Simulation summary

[r2SCAN] rutile SnO2 in P42/mnm, Al on Sn's site next to Zn on Sn's site, in its lowest form at each charge (remark: not checked against measurements): relaxation volume (charge -2, Fermi level at the valence band top) = -5.5 Å³, relaxation volume (charge -2, Fermi level at the conduction band bottom) = -22.7 Å³
[DD-r2SCAN] C-type yttrium oxide, Al-on-Y substitution complexed with a Si-on-Y substitution, in its lowest form at each charge (remark: not checked against measurements): relaxation volume (charge +1, Fermi level at the valence band top) = -26.2 Å³, relaxation volume (charge +1, Fermi level at the conduction band bottom) = -21.6 Å³, slope of the formation energy with tensile biaxial strain in the (001) plane (charge +1, Fermi level at the valence band top, minimum over orientations) = 195 meV/%, slope of the formation energy with tensile biaxial strain in the (001) plane (charge +1, Fermi level at the valence band top, maximum over orientations) = 370 meV/%, slope of the formation energy with tensile strain under uniaxial stress along [110] (charge +1, Fermi level at the valence band top, minimum over orientations) = 24 meV/%, slope of the formation energy with tensile strain under uniaxial stress along [110] (charge +1, Fermi level at the valence band top, maximum over orientations) = 198 meV/%
[HSE06] wurtzite aluminum nitride, Ge-on-Al substitution complexed with a Hf-on-Al substitution, in its lowest form at each charge (remark: not checked against measurements): relaxation volume (charge -2, Fermi level at the valence band top) = 17.8 Å³, relaxation volume (charge -2, Fermi level at the conduction band bottom) = 3.8 Å³, slope of the formation energy with tensile biaxial strain in the (001) plane (charge -2, Fermi level at the valence band top) = -510 meV/%, slope of the formation energy with tensile strain under uniaxial stress along [100] (charge -2, Fermi level at the valence band top, minimum over orientations) = -187 meV/%, slope of the formation energy with tensile strain under uniaxial stress along [100] (charge -2, Fermi level at the valence band top, maximum over orientations) = -170 meV/%
[r2SCAN] sphalerite-type cadmium telluride, Te vacancy defect, in its lowest form at each charge (remark: not checked against measurements): relaxation volume (charge +2, Fermi level at the valence band top) = 37.4 Å³, relaxation volume (charge +2, Fermi level at the conduction band bottom) = 62.9 Å³, slope of the formation energy with tensile biaxial strain in the (001) plane (charge +2, Fermi level at the valence band top) = -62 meV/%, slope of the formation energy with tensile strain under uniaxial stress along [110] (charge +2, Fermi level at the valence band top) = -31 meV/%
[DD-r2SCAN] monoclinic zirconia, Mg-on-Zr substitution complexed with an Y-on-Zr substitution, in its lowest form at each charge (remark: not checked against measurements): relaxation volume (charge -1, Fermi level at the valence band top) = 7.9 Å³, relaxation volume (charge -1, Fermi level at the conduction band bottom) = 7.6 Å³, slope of the formation energy with tensile biaxial strain in the (001) plane (charge -1, Fermi level at the valence band top) = -126 meV/%, slope of the formation energy with tensile strain under uniaxial stress along [100] (charge -1, Fermi level at the valence band top) = -149 meV/%
[DD-r2SCAN] ferroelectric orthorhombic hafnium oxide, N-on-O substitution complexed with a N-on-O substitution, in its lowest form at each charge (remark: the spin is unsure; a doubtful electronic state; not checked against measurements): relaxation volume (charge +2, Fermi level at the valence band top) = 7.0 Å³, relaxation volume (charge +2, Fermi level at the conduction band bottom) = 10.6 Å³, slope of the formation energy with tensile biaxial strain in the (001) plane (charge +2, Fermi level at the valence band top) = -99 meV/%, slope of the formation energy with tensile strain under uniaxial stress along [100] (charge +2, Fermi level at the valence band top) = -20 meV/%
[HSE06] alpha-quartz silica in P3221, S-on-O substitution complexed with a Sn-on-Si substitution, in its lowest form at each charge (remark: not checked against measurements): relaxation volume (charge -1, Fermi level at the valence band top) = 51.2 Å³, relaxation volume (charge -1, Fermi level at the conduction band bottom) = 34.3 Å³
[r2SCAN] 4H-SiC in P63mc, Sc on Si's site next to interstitial O, in its lowest form at each charge (remark: not checked against measurements): relaxation volume (charge -1, Fermi level at the valence band top) = 19.2 Å³, relaxation volume (charge -1, Fermi level at the conduction band bottom) = 18.8 Å³, slope of the formation energy with tensile biaxial strain in the (001) plane (charge -1, Fermi level at the valence band top) = -646 meV/%, slope of the formation energy with tensile strain under uniaxial stress along [100] (charge -1, Fermi level at the valence band top, minimum over orientations) = -321 meV/%, slope of the formation energy with tensile strain under uniaxial stress along [100] (charge -1, Fermi level at the valence band top, maximum over orientations) = -134 meV/%
[RPBE] bcc iron, Ir substitutional (remark: this method missed its lab check): relaxation volume = 6.9 Å³, slope of the formation energy with tensile biaxial strain in the (110) plane = -84 meV/%, slope of the formation energy with tensile strain under uniaxial stress along [100] = -22 meV/%
[DD-r2SCAN] corundum (alumina), Ga-on-Al substitution complexed with the O self-interstitial, in its lowest form at each charge (remark: not checked against measurements): relaxation volume (charge -2, Fermi level at the valence band top) = 13.5 Å³, relaxation volume (charge -2, Fermi level at the conduction band bottom) = -2.6 Å³, slope of the formation energy with tensile biaxial strain in the (001) plane (charge -2, Fermi level at the valence band top) = -615 meV/%, slope of the formation energy with tensile strain under uniaxial stress along [100] (charge -2, Fermi level at the valence band top, minimum over orientations) = -233 meV/%, slope of the formation energy with tensile strain under uniaxial stress along [100] (charge -2, Fermi level at the valence band top, maximum over orientations) = -200 meV/%
[HSE06] α-germanium, In substitutional complexed with a lattice vacancy, in its lowest form at each charge: relaxation volume (charge -2, Fermi level at the valence band top) = -14.4 Å³, relaxation volume (charge -2, Fermi level at the conduction band bottom) = -30.6 Å³, slope of the formation energy with tensile biaxial strain in the (001) plane (charge -2, Fermi level at the valence band top, minimum over orientations) = 64 meV/%, slope of the formation energy with tensile biaxial strain in the (001) plane (charge -2, Fermi level at the valence band top, maximum over orientations) = 95 meV/%, slope of the formation energy with tensile strain under uniaxial stress along [110] (charge -2, Fermi level at the valence band top, minimum over orientations) = -51 meV/%, slope of the formation energy with tensile strain under uniaxial stress along [110] (charge -2, Fermi level at the valence band top, maximum over orientations) = 113 meV/%
[HSE06] HfSiO4 in I41/amd, vanadium (V, which isn't a vacancy) on Hf's site, in its lowest form at each charge (remark: not checked against measurements): relaxation volume (charge -1, Fermi level at the valence band top) = -2.0 Å³, relaxation volume (charge -1, Fermi level at the conduction band bottom) = -6.0 Å³
[HSE06] rock-salt magnesium oxide, B-on-Mg substitution complexed with a Na-on-Mg substitution, in its lowest form at each charge (remark: not checked against measurements): relaxation volume (charge 0) = 6.6 Å³, slope of the formation energy with tensile biaxial strain in the (001) plane (charge 0, minimum over orientations) = -100 meV/%, slope of the formation energy with tensile biaxial strain in the (001) plane (charge 0, maximum over orientations) = -80 meV/%, slope of the formation energy with tensile strain under uniaxial stress along [110] (charge 0, minimum over orientations) = -76 meV/%, slope of the formation energy with tensile strain under uniaxial stress along [110] (charge 0, maximum over orientations) = 0 meV/%
[r2SCAN] zinc-blende InP in F-43m, interstitial Hf, in the lowest form on its migration path (remark: this method missed its lab check): relaxation volume (charge +4, Fermi level at the valence band top) = 37.9 Å³, relaxation volume (charge +4, Fermi level at the conduction band bottom) = 92.7 Å³
[r2SCAN] silicon-I, B substitutional complexed with a S substitutional, in its lowest form at each charge: relaxation volume (charge +1, Fermi level at the valence band top) = -11.3 Å³, relaxation volume (charge +1, Fermi level at the conduction band bottom) = -14.1 Å³, slope of the formation energy with tensile biaxial strain in the (001) plane (charge +1, Fermi level at the valence band top) = 86 meV/%, slope of the formation energy with tensile strain under uniaxial stress along [110] (charge +1, Fermi level at the valence band top, minimum over orientations) = 1 meV/%, slope of the formation energy with tensile strain under uniaxial stress along [110] (charge +1, Fermi level at the valence band top, maximum over orientations) = 79 meV/%
[r2SCAN] wurtzite zinc oxide in P63mc, vanadium-on-Zn substitution, in its lowest form at each charge (remark: not checked against measurements): relaxation volume (charge +1, Fermi level at the valence band top) = 3.1 Å³, relaxation volume (charge +1, Fermi level at the conduction band bottom) = 4.8 Å³, slope of the formation energy with tensile biaxial strain in the (001) plane (charge +1, Fermi level at the valence band top) = -53 meV/%, slope of the formation energy with tensile strain under uniaxial stress along [100] (charge +1, Fermi level at the valence band top) = -14 meV/%